{"compound": "SnPd", "space_group": "Pnma", "method": "DFT-r2SCAN", "N(E) within ~0.2 eV of EF [states/eV per atom]": 0.234}
{"compound": "Rh5Cu2", "space_group": "Immm", "system": "-1.2% uniaxial strain along [001]", "method": "DFT-HSE06", "N(E) within ~0.2 eV of EF [states/eV per atom]": 0.784, "strain energy Es [meV atom⁻¹]": 1.671, "axial stress under uniaxial loading (tensile positive) [GPa]": -3.430}
{"compound": "ScWB2", "space_group": "Amm2", "system": "at the lattice parameters of TiWB2", "method": "v2-sregTM", "N(E) within ~0.2 eV of EF [states/eV per atom]": 0.305}
{"compound": "SrMgPd2Si2", "space_group": "P-3m1", "method": "TPSS", "N(E) within ~0.2 eV of EF [states/eV per atom]": 0.413}